DFT results

Crystal; Space group; System; Theory; Remark; Result; experiment
In2AlN3; P3m1; Ge substituting for N (next to 4 In), 16.7% Ge; HSE06 hybrid DFT; doubtful: the moment doesn't fit the electron count, so bands are partly filled on this k-mesh; "calculated electronic gap between occupied and empty levels 0.000 eV; M_tot per cell 0.520 Bohr magnetons; maximum local spin moment 0.105 Bohr magnetons"; -
rock-salt CaS; Fm-3m; (001) surface, 8.5 Å film; DFT (PBE); -; calculated minimum vertical band gap 2.567 eV; bulk CaS (NaCl type, Fm-3m): smallest direct gap = 5.34 eV (single crystal, 2 K, direct gap at X point)